reaction Rh(acac)(cod)* → Rh(CH3C(O)CHC(CH2)O)(cod)* + H* on Rh(211) precovered with 11.2 B per nm², 1.78 nm² cell, acac: acetylacetonate, cod: 1,5-cyclooctadiene by rev-vdW-DF2 (remark: the surface itself rearranges) → C-H distance in the transition state (breaking bond) 1.53 Å, magnitude of the transition state's imaginary frequency (rigid slab) 982 cm-1, net Bader charge on the adsorbate in the transition state -0.70 e, zero-point correction to the forward barrier -0.13 eV